Compound & Symmetry & Case & Method & Remark & Result \\
\hline
ordered Hf0.5Zr0.5O2 & No. 7 & C substituting for O neighboring a H interstitial (C_O–H_i), 1Hf+2Zr-coordinated O site (mean 2.11 Å), net spin polarization 0 μB in the +3 charge state and 1 μB in the +2 charge state, +2 state taken in its metastable configuration & DD-r2SCAN + one-dimensional multiphonon theory with HSE06 coupling & it has rearranged away from the named sites; one charge is never the lowest (negative U); the carrier changes its orbital on the way; from an extrapolated curve; near or past the s-wave limit, so it only shows fast capture; such values missed their lab check badly, and real capture can be far faster & electron capture cross section by direct multiphonon emission at 300 K for the defect in charge state +3 1e-12 cm² \\
α-quartz SiO2 & P3221 & B on Si's site next to P on Si's site, net spin 0 μB at charge 0 and 1 μB at charge -1, in a metastable form at charge 0 & DD-r2SCAN + one-dimensional multiphonon theory with HSE06 coupling & one charge is never the lowest (negative U); the carrier changes its orbital on the way; from an extrapolated curve; such values missed their lab check badly, and real capture can be far faster & electron capture cross section by direct multiphonon emission at 300 K for the defect in charge state 0 3.4e-23 cm² \\
anatase TiO2 & I41/amd & Co on Ti's site, net spin 4 μB at charge -1 and 3 μB at charge -2 & r2SCAN + one-dimensional multiphonon theory with HSE06 coupling & a real capture probably passes through an excited state; the host also self-traps holes; from an extrapolated curve; other routes probably dominate; such values missed their lab check badly, and real capture can be far faster & direct multiphonon hole capture cross-section at 300 K, charge state -2 2.8e-19 cm² \\
monoclinic zirconium oxide & - & Bi substituting for Zr (Bi_Zr), net spin moment: 1 μB for charge 0, 0 μB for charge -1 & r2SCAN + one-dimensional multiphonon theory with HSE06 coupling & one charge is never the lowest (negative U); the host also self-traps holes; other routes probably dominate; such values missed their lab check badly, and real capture can be far faster & direct multiphonon hole capture cross-section at 300 K, charge state -1 2.6e-17 cm² \\
antiferrodistortive strontium titanium oxide & - & Hg substituting for Ti (Hg_Ti), net spin moment: 1 μB for charge -1, 0 μB for charge -2 & HSE06 + one-dimensional multiphonon theory & one charge is never the lowest (negative U); the carrier changes its orbital on the way; depends on the cell's size; may include a distortion of the host itself; from an extrapolated curve; other routes probably dominate; such values missed their lab check badly, and real capture can be far faster & direct multiphonon hole capture cross-section at 300 K, charge state -2 5.6e-15 cm²; direct multiphonon hole capture cross-section at 150 K, charge state -2 1.1e-14 cm²; direct multiphonon hole capture cross-section at 450 K, charge state -2 3.7e-15 cm²; nonradiative hole capture coefficient at 300 K, direct multiphonon emission, for a centre initially in charge state -2 3.7e-08 cm³/s; Ea(σp) near 300 K, q = -2 before capture -0.03 eV \\
alpha-aluminium oxide & - & vanadium substituting for Al, net spin moment: 0 μB for charge +2, 1 μB for charge +1 & r2SCAN + one-dimensional multiphonon theory with HSE06 coupling & such values missed their lab check badly, and real capture can be far faster & direct multiphonon hole capture cross-section at 300 K, charge state +1 3e-19 cm² \\
wurtzite gallium(III) nitride & No. 186 & S substituting for N neighboring Sn substituting for Ga (S_N–Sn_Ga), μ_tot(q = +2) = 0 μB, μ_tot(q = +1) = 1 μB, q = +2 in a metastable atomic configuration & r2SCAN + one-dimensional multiphonon theory with HSE06 coupling & the pair isn't bound at some charges; from an extrapolated curve; such values missed their lab check badly, and real capture can be far faster & electron capture cross section by direct multiphonon emission at 300 K for the defect in charge state +2 1e-14 cm² \\
monoclinic hafnium dioxide & - & H interstitial neighboring a native O interstitial (H_i–O_i), μ_tot(q = +2) = 1 μB, μ_tot(q = +1) = 0 μB, q = +1 in a metastable atomic configuration & DD-r2SCAN + one-dimensional multiphonon theory with HSE06 coupling & the pair isn't bound at some charges; one vibration describes it poorly; one charge is only metastable; the host also self-traps holes; from an extrapolated curve; such values missed their lab check badly, and real capture can be far faster & direct multiphonon hole capture cross-section at 300 K, charge state +1 6.8e-17 cm² \\